With DFT-r2SCAN, we obtain for Sc6Rh5Pd in Immm a CIELAB lightness L* of 73, a colour parameter a* of 7, a b* (CIELAB color) of 21 and a C*ab of 22.
Calculations on BaNp2F8 in C2/m with r²SCAN+U yield an enthalpy of formation of -4.17 eV per atom.
Calculations on Rb3AuBr6 in Immm with r²SCAN+rVV10 yield a DOS effective mass md* of the conduction band of 2.6 m₀, an effective density of states in the conduction band at 300 K of 1e+20 cm⁻³, an energy separation between the two lowest conduction bands of 3.33 eV, an effective mass of holes of 3.5 m₀, a DOS effective mass m*_DOS (holes) of 3.5 m₀ and a 300 K effective density of valence-band states NV of 1.7e+20 cm⁻³.
Calculations on magnesium bisulfate in P21/c with DFT-HSE06 yield a calculated energy gap of 7.96 eV.
With r²SCAN+U, we obtain for Na2WF6 in P42/mnm an enthalpy of formation of -2.92 eV per atom.
With r²SCAN+rVV10, we obtain for CsAuPuTe3 in P21/m a calculated lowest direct bandgap of 0.27 eV.
Calculations on Cs3CoO3 in Cmcm with r²SCAN+U+rVV10 yield a b-axis hole mass mh,b of 20 m₀ and a m*h,a of 44 m₀.
With DFT-r2SCAN, we obtain for Rh3Ir4Pt2 in C2/m a N(EF) of 1.15 per eV per atom.